Relaxed structures from a DFT study of Al on Si's site near the interface of SiO2 on the polar faces of 4H-SiC

They can include metastable forms and reference structures, such as a clean host or a free molecule. Learned potentials proposed many of the starting structures, and made any amorphous part.

A periodic cell (AlC91H8O63Si119, charge -1), relaxed in r2SCAN:
282
Lattice="11.0972 0 0 -0.4268 11.089 0 -0.8096 0.6209 25.9901" pbc="T T T"
C 4.059 4.636 0.499
C 4.93 1.634 0.64
C 3.168 7.626 0.621
C 7.958 1.041 0.728
C 0.97 5.301 0.721
C 6.156 6.863 0.693
C 8.273 9.027 0.694
C 10.848 0.112 0.754
C 1.883 2.382 0.75
C 10.012 3.052 0.776
C 7.031 3.89 0.769
C 9.181 6.067 0.807
C 0.181 8.289 0.794
C 5.301 9.816 0.775
C 2.315 10.56 0.75
Si 3.623 2.898 1.23
Si 2.752 5.853 1.168
Si 6.594 2.175 1.343
Si 5.736 5.13 1.291
Si 7.851 7.321 1.348
Si 4.875 8.086 1.33
Si 1.893 8.818 1.339
Si 7.031 10.321 1.267
Si 1.457 0.662 1.374
Si 0.604 3.579 1.379
Si 8.735 4.318 1.386
Si -0.227 6.585 1.43
Si 9.981 9.499 1.372
Si 4.031 11.042 1.358
Si 9.63 1.365 1.489
C 2.749 5.843 3.118
C 6.593 2.151 3.227
C 3.618 2.898 3.154
C 5.727 5.112 3.188
C 7.874 7.319 3.227
C 4.877 8.072 3.209
C 1.903 8.806 3.224
C 9.998 9.521 3.249
C 7.032 10.312 3.184
C 4.033 11.036 3.233
C 1.466 0.669 3.25
C 9.6 1.388 3.321
C 0.617 3.609 3.253
C 8.734 4.356 3.255
C -0.223 6.572 3.28
Si 5.308 3.386 3.84
Si 2.339 4.125 3.818
Si 4.448 6.342 3.824
Si 1.495 7.072 3.849
Si 6.589 8.571 3.837
Si 6.169 0.429 3.859
Si 3.183 1.179 3.853
Si 0.208 1.896 3.917
Si 8.296 2.633 3.888
Si 10.444 4.844 3.889
Si 7.437 5.594 3.853
Si 9.581 7.805 3.886
Si 3.605 9.306 3.865
Si 0.617 10.027 3.877
Si 8.725 10.751 3.895
C 6.168 0.417 5.747
C 5.311 3.379 5.735
C 2.341 4.125 5.725
C 7.441 5.596 5.739
C 4.453 6.344 5.723
C 1.493 7.074 5.74
C 6.589 8.566 5.731
C 3.182 1.174 5.751
C 0.199 1.898 5.787
C 8.295 2.632 5.765
C 10.442 4.851 5.764
C 9.585 7.808 5.762
C 3.607 9.304 5.754
C 0.619 10.031 5.766
C 8.724 10.756 5.77
Si 1.48 0.67 6.404
Si 9.578 1.396 6.388
Si 6.584 2.137 6.38
Si 3.611 2.894 6.387
Si 0.639 3.63 6.382
Si 8.726 4.363 6.376
Si 5.728 5.11 6.363
Si 2.762 5.844 6.383
Si -0.216 6.58 6.375
Si 7.865 7.329 6.366
Si 4.884 8.068 6.386
Si 1.906 8.8 6.391
Si 10.009 9.533 6.4
Si 7.015 10.278 6.397
Si 4.034 11.027 6.392
C 8.73 4.361 8.248
C 5.726 5.109 8.236
C -0.211 6.585 8.246
C 7.866 7.335 8.231
C 1.477 0.674 8.289
C 9.577 1.395 8.256
C 6.581 2.127 8.259
C 3.612 2.89 8.281
C 0.643 3.631 8.256
C 2.758 5.841 8.27
C 4.887 8.066 8.274
C 1.903 8.803 8.27
C 10.009 9.539 8.28
C 7.017 10.283 8.278
C 4.03 11.027 8.277
Si 6.99 3.859 8.846
Si 9.164 6.12 8.836
Si 7.874 0.917 8.923
Si 4.879 1.655 8.945
Si 1.909 2.405 8.928
Si 10.038 3.11 8.856
Si 4.034 4.615 8.921
Si 1.055 5.349 8.917
Si 6.172 6.826 8.907
Si 3.178 7.567 8.933
Si 0.197 8.307 8.909
Si 8.292 9.048 8.909
Si 5.31 9.797 8.94
Si 2.332 10.524 8.919
Si -0.665 11.269 8.912
C 10.052 3.098 10.715
C 6.988 3.837 10.694
C 9.177 6.12 10.682
C 7.891 0.93 10.831
C 1.906 2.413 10.832
C 4.038 4.62 10.826
C 1.047 5.334 10.824
C 6.223 6.776 10.763
C 3.112 7.552 10.795
C 0.177 8.306 10.796
C 8.288 9.048 10.802
C 5.326 9.871 10.802
C 2.326 10.528 10.805
C -0.668 11.278 10.802
C 4.872 1.67 10.871
Si 8.732 4.359 11.11
Si 1.475 0.676 11.414
Si 5.782 5.101 11.392
Si -0.252 6.564 11.402
Si 7.876 7.292 11.393
Si 1.894 8.792 11.419
Si 10.001 9.546 11.401
Si 7.007 10.287 11.443
Si 9.589 1.432 11.456
Si 6.607 2.161 11.452
Si 3.601 2.917 11.5
Si 0.601 3.624 11.46
Si 2.759 5.861 11.451
Al 4.9 8.066 11.49
Si 4.031 11.005 11.475
C 8.738 4.344 12.835
C 1.476 0.681 13.274
C 5.814 5.086 13.288
C -0.283 6.538 13.308
C 7.899 7.277 13.305
C 1.88 8.8 13.305
C 10.013 9.564 13.273
C 7.02 10.283 13.345
C 9.586 1.458 13.437
C 6.62 2.178 13.388
C 0.566 3.629 13.419
C 2.784 5.864 13.367
C 4.018 10.986 13.409
C 3.582 2.926 13.466
C 4.92 8.064 13.541
Si 7.633 5.446 13.809
Si 8.354 2.883 13.887
Si 10.196 4.798 13.86
Si 1.425 7.077 13.904
Si 9.596 7.819 13.857
Si 0.618 10.045 13.89
Si 8.727 10.783 13.937
Si 6.166 0.429 13.968
Si 3.166 1.151 13.964
Si 0.226 1.878 14
Si 5.348 3.414 13.965
Si 2.251 4.203 14.044
Si 4.555 6.314 13.956
Si 6.649 8.529 14.005
Si 3.561 9.215 14.067
C 8.721 4.408 15.159
H 1.264 7.142 15.353
O 9.566 7.962 15.494
O 0.661 10.219 15.542
O 6.053 0.444 15.592
O 2.957 1.037 15.602
O 5.507 3.588 15.61
O 4.759 6.114 15.593
O 7.022 8.579 15.639
O 8.755 10.54 15.577
O 0.428 1.665 15.669
O 2.001 4.474 15.672
O 3.263 8.987 15.697
Si 8.519 9.027 16.145
Si 1.533 0.547 16.224
H 8.703 4.446 16.245
Si 5.174 4.869 16.54
Si 6.21 0.765 17.147
H 10.388 1.733 17.08
Si 2.402 5.119 17.108
O 2.447 6.735 17.126
Si 3.058 8.245 17.129
O 7.437 1.801 17.326
O 3.872 4.529 17.445
O 6.269 5.241 17.67
O 8.791 8.981 17.718
O 4.878 1.479 17.757
O 4.53 8.189 17.791
O 1.234 11.495 17.829
O 6.065 10.429 17.884
O 10.011 1.537 17.951
O 2.065 9.074 18.113
O 1.492 4.569 18.335
Si 8.604 2.161 18.383
O 8.727 3.782 18.531
Si 5.572 9.075 18.63
O 8.949 6.494 18.707
Si 8.396 8.005 18.937
Si 1.471 10.323 18.949
O 6.783 8.08 19.029
Si 4.547 2.217 19.163
O 2.98 2.587 19.312
Si 5.875 5.035 19.265
O 5.47 3.486 19.468
Si 8.697 5.089 19.488
Si 1.872 3.699 19.66
H 4.833 5.947 19.728
O 0.051 10.042 19.663
O 8.159 1.458 19.777
O 4.853 9.543 19.99
O 7.223 5.239 20.143
O 0.514 3 20.208
O 2.5 10.664 20.18
O 4.969 1.152 20.297
O 9.037 8.599 20.287
O 9.795 4.885 20.653
Si 4.055 10.755 20.674
Si 10.08 9.706 20.825
O 2.423 4.654 20.883
Si 8.658 1.178 21.28
Si -0.529 3.614 21.3
O 9.243 10.998 21.326
O 9.505 2.491 21.734
O 1.047 6.708 21.753
O -0.237 9.037 22.081
O 7.338 0.941 22.209
Si 1.644 5.256 22.177
O 4.515 10.661 22.229
O 0.4 4.23 22.503
Si 0.189 7.646 22.757
Si 5.615 11.524 23.066
O 9.96 6.803 23.2
O 2.527 5.519 23.509
O 5.212 1.572 23.829
O 1.139 7.922 24.046
O 8.832 4.462 24.092
O 4.101 3.703 24.217
O 9.766 2.035 24.313
O 5.077 5.992 24.305
O 3.933 8.183 24.264
O 6.673 8.25 24.272
O 2.384 10.118 24.328
O 8.705 10.379 24.327
O 6.159 10.657 24.303
O -0.003 11.239 24.326
O 2.616 1.585 24.361
Si 9.588 5.88 24.468
Si 3.675 5.18 24.607
Si 4.069 2.208 24.749
Si 5.318 7.515 24.818
Si 2.439 8.563 24.765
Si 7.313 9.673 24.834
Si 1.496 11.32 24.901
Si 9.631 11.628 24.883
Si 8.797 3.125 25.041
O 7.444 2.143 25.317
O -0.095 5.669 25.278
O 8.543 6.765 25.347
H 0.992 3.016 25.645
H 6.253 4.499 25.665
H -0.648 8.863 25.689
H 4.459 10.448 25.673

A periodic cell (AlC91H8O63Si119, net moment 1 μB), relaxed in r2SCAN:
282
Lattice="11.0972 0 0 -0.4268 11.089 0 -0.8096 0.6209 25.9901" pbc="T T T"
C 4.059 4.635 0.496
C 4.929 1.634 0.638
C 3.17 7.625 0.618
C 7.959 1.041 0.725
C 1.884 2.382 0.748
C 0.97 5.301 0.717
C 6.157 6.863 0.69
C 8.275 9.026 0.692
C 2.316 10.56 0.747
C 10.849 0.111 0.752
C 10.011 3.051 0.774
C 7.031 3.889 0.767
C 9.182 6.066 0.805
C 0.182 8.288 0.791
C 5.302 9.815 0.773
Si 3.624 2.898 1.223
Si 2.753 5.853 1.16
Si 6.594 2.174 1.336
Si 5.737 5.13 1.284
Si 7.852 7.321 1.342
Si 4.876 8.085 1.322
Si 1.895 8.818 1.332
Si 7.032 10.32 1.259
Si 1.457 0.661 1.367
Si 0.603 3.579 1.372
Si 8.736 4.316 1.379
Si -0.226 6.585 1.424
Si 9.982 9.499 1.365
Si 4.031 11.042 1.351
Si 9.632 1.364 1.483
C 2.75 5.842 3.116
C 1.467 0.668 3.248
C 6.594 2.15 3.224
C 3.619 2.898 3.152
C 5.728 5.111 3.185
C 7.875 7.318 3.224
C 4.878 8.071 3.206
C 1.905 8.805 3.221
C 10 9.52 3.247
C 7.034 10.311 3.181
C 4.034 11.035 3.231
C 9.601 1.388 3.319
C 0.618 3.608 3.251
C 8.735 4.355 3.253
C -0.222 6.571 3.278
Si 3.184 1.178 3.846
Si 5.309 3.385 3.832
Si 2.339 4.125 3.811
Si 7.438 5.593 3.845
Si 4.448 6.341 3.815
Si 1.496 7.072 3.841
Si 6.59 8.571 3.828
Si 6.17 0.428 3.851
Si 0.209 1.895 3.91
Si 8.297 2.632 3.88
Si 10.444 4.843 3.882
Si 9.582 7.804 3.878
Si 3.607 9.306 3.856
Si 0.618 10.026 3.869
Si 8.726 10.751 3.887
C 6.171 0.416 5.744
C 3.184 1.172 5.749
C 5.313 3.378 5.733
C 2.343 4.123 5.723
C 7.443 5.595 5.737
C 4.454 6.343 5.72
C 1.494 7.073 5.738
C 6.59 8.565 5.728
C 0.201 1.897 5.786
C 8.297 2.631 5.763
C 10.443 4.849 5.762
C 9.587 7.808 5.76
C 3.609 9.303 5.751
C 0.622 10.03 5.764
C 8.726 10.755 5.768
Si 1.483 0.668 6.397
Si 9.58 1.395 6.381
Si 6.586 2.136 6.372
Si 3.613 2.891 6.379
Si 0.64 3.628 6.375
Si 8.728 4.361 6.367
Si 5.729 5.109 6.352
Si 2.763 5.841 6.375
Si -0.214 6.579 6.366
Si 7.867 7.328 6.355
Si 4.886 8.066 6.373
Si 1.908 8.798 6.382
Si 10.012 9.532 6.393
Si 7.018 10.277 6.388
Si 4.037 11.025 6.383
C 8.731 4.36 8.246
C 5.726 5.108 8.232
C -0.209 6.584 8.244
C 7.868 7.336 8.227
C 1.481 0.672 8.288
C 9.579 1.394 8.255
C 6.582 2.126 8.257
C 3.613 2.887 8.28
C 0.644 3.628 8.255
C 2.759 5.839 8.268
C 4.887 8.066 8.271
C 1.906 8.801 8.269
C 10.013 9.539 8.278
C 7.02 10.283 8.276
C 4.033 11.025 8.276
Si 6.993 3.858 8.84
Si 9.166 6.117 8.829
Si 7.879 0.917 8.92
Si 4.883 1.651 8.942
Si 1.912 2.401 8.925
Si 10.04 3.109 8.853
Si 4.035 4.61 8.917
Si 1.056 5.345 8.914
Si 6.176 6.822 8.895
Si 3.181 7.56 8.928
Si 0.201 8.303 8.905
Si 8.298 9.048 8.904
Si 5.317 9.795 8.935
Si 2.336 10.521 8.917
Si -0.661 11.268 8.91
C 10.051 3.1 10.717
C 6.985 3.841 10.691
C 9.173 6.123 10.678
C 7.892 0.936 10.83
C 1.905 2.413 10.832
C 4.035 4.616 10.824
C 1.042 5.333 10.823
C 6.227 6.773 10.755
C 3.115 7.546 10.793
C 0.181 8.305 10.795
C 8.292 9.052 10.799
C 5.332 9.869 10.799
C 2.328 10.527 10.805
C -0.667 11.281 10.801
C 4.873 1.666 10.87
Si 8.725 4.365 11.113
Si 1.472 0.679 11.419
Si 5.769 5.103 11.403
Si -0.256 6.57 11.409
Si 7.874 7.306 11.404
Si 1.893 8.799 11.428
Si 10.003 9.554 11.408
Si 9.587 1.437 11.465
Si 6.601 2.166 11.461
Si 3.595 2.915 11.51
Si 0.598 3.626 11.468
Si 2.75 5.86 11.461
Al 4.891 8.076 11.505
Si 7.007 10.297 11.452
Si 4.026 11.005 11.487
C 8.739 4.343 12.837
C 1.477 0.681 13.276
C 5.813 5.087 13.29
C -0.285 6.539 13.31
C 7.899 7.278 13.306
C 1.881 8.8 13.308
C 10.015 9.565 13.274
C 7.021 10.285 13.347
C 9.586 1.459 13.441
C 6.619 2.18 13.391
C 0.565 3.63 13.42
C 2.783 5.864 13.37
C 4.018 10.985 13.413
C 3.581 2.927 13.47
C 4.922 8.064 13.54
Si 7.633 5.446 13.816
Si 8.354 2.885 13.896
Si 10.194 4.799 13.866
Si 1.422 7.078 13.914
Si 9.596 7.822 13.866
Si 0.618 10.048 13.9
Si 8.728 10.785 13.947
Si 6.166 0.431 13.98
Si 3.164 1.151 13.975
Si 0.227 1.879 14.009
Si 5.346 3.416 13.977
Si 4.553 6.315 13.967
Si 6.65 8.533 14.014
Si 2.247 4.205 14.056
Si 3.559 9.215 14.08
C 8.718 4.412 15.161
H 1.259 7.144 15.361
O 9.564 7.963 15.498
O 0.659 10.222 15.546
O 6.05 0.445 15.597
O 2.956 1.034 15.607
O 5.509 3.595 15.613
O 4.763 6.116 15.595
O 7.022 8.58 15.641
O 8.755 10.539 15.581
O 0.432 1.668 15.671
O 1.991 4.479 15.674
O 3.261 8.98 15.699
Si 1.533 0.548 16.238
H 8.698 4.452 16.248
Si 8.518 9.028 16.158
Si 5.172 4.872 16.553
H 10.395 1.756 17.101
Si 2.394 5.119 17.118
O 2.442 6.736 17.125
Si 3.055 8.244 17.142
Si 6.212 0.764 17.159
O 7.443 1.797 17.323
O 3.864 4.528 17.442
O 6.266 5.246 17.678
O 8.789 8.98 17.727
O 4.88 1.48 17.76
O 4.53 8.188 17.792
O 1.232 11.497 17.838
O 6.066 10.423 17.883
O 10.011 1.538 17.962
O 2.062 9.08 18.113
O 1.484 4.565 18.339
Si 8.601 2.163 18.391
O 8.722 3.785 18.527
Si 5.57 9.073 18.639
O 8.947 6.494 18.709
Si 8.393 8.003 18.949
O 6.78 8.078 19.033
Si 1.466 10.323 18.961
Si 4.545 2.217 19.17
O 2.979 2.588 19.309
Si 5.876 5.036 19.278
O 5.47 3.486 19.468
Si 8.699 5.089 19.492
Si 1.869 3.695 19.667
H 4.831 5.946 19.737
O 0.044 10.039 19.663
O 8.15 1.46 19.78
O 4.846 9.543 19.992
O 0.513 2.994 20.214
O 7.226 5.238 20.15
O 2.495 10.664 20.189
O 4.965 1.15 20.301
O 9.033 8.599 20.296
O 9.8 4.884 20.651
Si 4.051 10.754 20.682
Si 10.077 9.708 20.831
O 2.421 4.655 20.884
Si 8.655 1.18 21.284
Si -0.529 3.613 21.305
O 9.241 11.002 21.327
O 9.5 2.494 21.737
O 1.047 6.711 21.752
O -0.237 9.042 22.084
O 7.337 0.94 22.214
Si 1.642 5.259 22.177
O 4.513 10.659 22.234
O 0.399 4.232 22.506
Si 0.189 7.649 22.756
Si 5.614 11.523 23.069
O 9.96 6.805 23.198
O 2.527 5.524 23.508
O 5.214 1.571 23.833
O 1.137 7.922 24.048
O 8.83 4.464 24.091
O 4.099 3.703 24.215
O 9.767 2.035 24.311
O 5.08 5.99 24.304
O 3.934 8.181 24.261
O 6.676 8.248 24.269
O 2.388 10.118 24.327
O 8.706 10.377 24.325
O 6.158 10.655 24.308
O -0.003 11.235 24.324
O 2.614 1.587 24.359
Si 9.588 5.881 24.463
Si 3.676 5.181 24.6
Si 4.067 2.208 24.744
Si 5.32 7.514 24.811
Si 2.44 8.563 24.759
Si 7.315 9.671 24.828
Si 1.497 11.319 24.894
Si 9.631 11.627 24.877
Si 8.797 3.124 25.036
O 7.445 2.142 25.316
O -0.096 5.666 25.277
O 8.546 6.766 25.347
H 0.993 3.015 25.643
H 6.253 4.498 25.662
H -0.646 8.862 25.686
H 4.459 10.447 25.67

A periodic cell (AlC91H8O63Si119, charge +1), relaxed in r2SCAN:
282
Lattice="11.0972 0 0 -0.4268 11.089 0 -0.8096 0.6209 25.9901" pbc="T T T"
C 4.059 4.635 0.493
C 4.928 1.635 0.635
C 3.17 7.625 0.614
C 10.849 0.111 0.748
C 7.96 1.041 0.718
C 1.883 2.383 0.745
C 0.968 5.299 0.709
C 6.158 6.863 0.686
C 8.275 9.026 0.688
C 2.316 10.56 0.743
C 10.01 3.05 0.77
C 7.03 3.889 0.763
C 9.183 6.064 0.797
C 0.183 8.289 0.788
C 5.301 9.816 0.769
Si 3.623 2.9 1.218
Si 2.753 5.855 1.154
Si 6.591 2.175 1.331
Si 5.735 5.131 1.278
Si 7.85 7.324 1.337
Si 4.875 8.086 1.316
Si 1.896 8.82 1.326
Si 7.03 10.322 1.252
Si 4.03 11.043 1.345
Si 1.457 0.661 1.362
Si 0.601 3.578 1.367
Si 8.734 4.315 1.374
Si -0.227 6.589 1.421
Si 9.981 9.501 1.36
Si 9.631 1.364 1.479
C 3.618 2.897 3.149
C 2.749 5.842 3.113
C 1.467 0.668 3.246
C 6.594 2.15 3.221
C 0.617 3.608 3.249
C 8.735 4.355 3.25
C 5.728 5.11 3.182
C 7.876 7.318 3.221
C 4.878 8.071 3.203
C 1.905 8.805 3.219
C 10 9.52 3.245
C 7.034 10.311 3.177
C 4.034 11.035 3.228
C 9.601 1.388 3.317
C -0.222 6.57 3.274
Si 6.169 0.429 3.847
Si 3.183 1.179 3.842
Si 5.307 3.386 3.828
Si 2.338 4.125 3.807
Si 7.436 5.594 3.841
Si 4.447 6.342 3.81
Si 1.497 7.073 3.838
Si 6.589 8.572 3.823
Si 0.209 1.895 3.907
Si 8.296 2.632 3.877
Si 10.443 4.844 3.878
Si 9.581 7.806 3.875
Si 3.606 9.307 3.852
Si 0.618 10.027 3.866
Si 8.725 10.752 3.884
C 6.171 0.415 5.743
C 3.184 1.172 5.747
C 5.313 3.377 5.731
C 2.343 4.123 5.722
C 7.443 5.595 5.735
C 4.454 6.342 5.717
C 1.494 7.073 5.736
C 6.59 8.565 5.725
C 3.609 9.302 5.749
C 0.202 1.896 5.785
C 8.297 2.631 5.761
C 10.443 4.849 5.761
C 9.588 7.807 5.758
C 0.622 10.03 5.762
C 8.727 10.755 5.767
Si 5.73 5.107 6.349
Si 1.484 0.667 6.395
Si 9.581 1.395 6.379
Si 6.587 2.135 6.37
Si 3.614 2.89 6.377
Si 0.64 3.627 6.374
Si 8.728 4.36 6.365
Si 2.764 5.84 6.372
Si -0.214 6.577 6.364
Si 7.868 7.327 6.352
Si 4.886 8.065 6.37
Si 1.909 8.797 6.381
Si 10.014 9.531 6.391
Si 7.019 10.277 6.386
Si 4.038 11.024 6.382
C 8.73 4.36 8.245
C 5.724 5.109 8.23
C -0.209 6.584 8.243
C 7.867 7.338 8.225
C 1.481 0.672 8.287
C 9.579 1.394 8.255
C 6.581 2.126 8.256
C 3.612 2.887 8.28
C 0.644 3.628 8.255
C 2.757 5.839 8.266
C 4.886 8.067 8.269
C 1.905 8.802 8.268
C 10.013 9.54 8.277
C 7.019 10.284 8.274
C 4.032 11.025 8.276
Si 6.993 3.856 8.839
Si 9.166 6.117 8.829
Si 7.88 0.917 8.921
Si 4.884 1.65 8.944
Si 1.913 2.4 8.927
Si 10.041 3.108 8.855
Si 4.035 4.608 8.918
Si 1.056 5.343 8.915
Si 6.177 6.821 8.895
Si 3.182 7.558 8.929
Si 0.203 8.302 8.906
Si 8.299 9.047 8.904
Si 5.319 9.794 8.935
Si 2.338 10.52 8.918
Si -0.659 11.267 8.911
C 10.05 3.1 10.72
C 6.983 3.842 10.69
C 9.171 6.125 10.677
C 7.892 0.938 10.831
C 1.904 2.415 10.832
C 4.033 4.616 10.823
C 1.041 5.333 10.823
C 6.226 6.775 10.753
C 3.115 7.546 10.793
C 0.181 8.306 10.795
C 8.292 9.054 10.798
C 5.332 9.87 10.799
C 2.327 10.528 10.806
C -0.669 11.283 10.802
C 4.872 1.667 10.871
Si 8.719 4.371 11.115
Si 1.47 0.682 11.424
Si 5.764 5.106 11.408
Si -0.26 6.572 11.415
Si 7.87 7.311 11.409
Si 1.891 8.802 11.434
Si 10.001 9.557 11.413
Si 9.585 1.439 11.474
Si 6.598 2.168 11.468
Si 3.591 2.917 11.518
Si 0.595 3.629 11.476
Si 2.746 5.863 11.467
Al 4.887 8.08 11.512
Si 7.005 10.301 11.458
Si 4.022 11.007 11.493
C 8.742 4.339 12.839
C 1.478 0.681 13.277
C 5.815 5.086 13.29
C -0.285 6.539 13.312
C 7.9 7.277 13.307
C 1.88 8.799 13.309
C 10.015 9.565 13.276
C 7.022 10.285 13.349
C 9.587 1.458 13.444
C 6.62 2.18 13.393
C 0.566 3.63 13.422
C 2.784 5.864 13.372
C 4.018 10.984 13.414
C 3.582 2.927 13.472
C 4.923 8.064 13.539
Si 7.632 5.446 13.822
Si 8.352 2.885 13.903
Si 10.193 4.8 13.873
Si 1.42 7.079 13.921
Si 9.594 7.824 13.873
Si 0.617 10.05 13.907
Si 6.164 0.432 13.989
Si 3.164 1.152 13.982
Si 0.227 1.88 14.018
Si 5.346 3.417 13.985
Si 4.553 6.316 13.975
Si 6.649 8.535 14.021
Si 8.727 10.785 13.955
Si 2.245 4.207 14.065
Si 3.557 9.216 14.089
C 8.715 4.415 15.165
H 1.256 7.145 15.367
O 9.563 7.964 15.501
O 0.658 10.225 15.549
O 6.048 0.445 15.6
O 2.956 1.033 15.61
O 5.513 3.599 15.616
O 4.769 6.116 15.597
O 7.023 8.58 15.642
O 8.755 10.537 15.585
O 0.436 1.67 15.673
O 1.985 4.482 15.677
O 3.259 8.977 15.701
Si 1.533 0.549 16.248
Si 8.518 9.028 16.169
H 8.694 4.454 16.251
Si 5.174 4.873 16.562
H 10.404 1.771 17.118
Si 2.391 5.12 17.126
O 2.442 6.736 17.12
Si 6.216 0.761 17.166
Si 3.056 8.243 17.151
O 7.449 1.794 17.317
O 3.862 4.526 17.439
O 6.266 5.248 17.683
O 8.79 8.979 17.733
O 4.884 1.476 17.765
O 4.534 8.186 17.79
O 1.233 11.498 17.844
O 6.072 10.417 17.88
O 10.011 1.531 17.968
O 2.062 9.081 18.115
O 1.482 4.563 18.343
Si 8.602 2.162 18.393
O 8.725 3.785 18.52
Si 5.574 9.07 18.642
O 8.95 6.492 18.706
Si 8.395 7.998 18.956
O 6.782 8.073 19.034
Si 1.465 10.322 18.969
Si 4.548 2.215 19.175
O 2.981 2.587 19.306
Si 5.881 5.034 19.287
O 5.473 3.485 19.467
Si 8.704 5.086 19.49
Si 1.87 3.691 19.671
H 4.835 5.944 19.745
O 0.041 10.038 19.662
O 8.145 1.462 19.78
O 4.845 9.543 19.99
O 0.517 2.986 20.218
O 7.234 5.234 20.153
O 2.493 10.661 20.195
O 4.965 1.148 20.307
O 9.033 8.595 20.302
O 9.807 4.88 20.645
Si 4.05 10.751 20.684
Si 10.075 9.708 20.832
O 2.423 4.652 20.885
Si 8.653 1.18 21.283
Si -0.527 3.609 21.304
O 9.238 11.002 21.327
O 9.498 2.494 21.737
O 1.049 6.712 21.75
O -0.234 9.046 22.086
O 7.337 0.939 22.216
Si 1.64 5.258 22.174
O 4.513 10.653 22.236
O 0.397 4.233 22.507
Si 0.19 7.651 22.75
Si 5.614 11.519 23.066
O 9.96 6.807 23.193
O 2.524 5.524 23.508
O 5.214 1.566 23.835
O 1.135 7.922 24.047
O 8.826 4.465 24.091
O 4.104 3.703 24.214
O 9.766 2.034 24.309
O 5.083 5.988 24.304
O 3.936 8.182 24.259
O 6.682 8.243 24.269
O 2.392 10.12 24.325
O 8.709 10.374 24.323
O 6.158 10.653 24.309
O -0.002 11.234 24.321
O 2.611 1.591 24.358
Si 9.587 5.881 24.453
Si 3.677 5.181 24.592
Si 4.067 2.207 24.737
Si 2.441 8.563 24.75
Si 5.322 7.513 24.804
Si 7.316 9.67 24.821
Si 1.498 11.32 24.887
Si 9.632 11.625 24.87
Si 8.796 3.124 25.029
O 7.444 2.14 25.315
O -0.098 5.67 25.276
O 8.552 6.769 25.347
H 0.992 3.015 25.639
H 6.252 4.497 25.658
H -0.645 8.861 25.683
H 4.46 10.447 25.666
